## amorphous HfO2 film surface with an areal OH density of 6.7/nm², reaction O-H* + InCp → O-In* + CpH (InCp = (cyclopentadienyl)indium), in-plane cell area 1.19 nm², pressure of the gas 10 Pa
transition-state theory on HSE06-D3(BJ)//r2SCAN+rVV10 results
remark: not checked against measurements; one patch of a glass that a learned potential made
activation energy from the local Arrhenius slope for gaseous product desorption at 250 °C: 0.41 eV
log10(k_des/s⁻¹) of the gaseous product at 250 °C: 12.0